Calculated properties

When rhombohedral NiB<sub>4</sub> [R-3m, no. 166] is calculated with LDA, the formation energy is -0.07 eV/atom.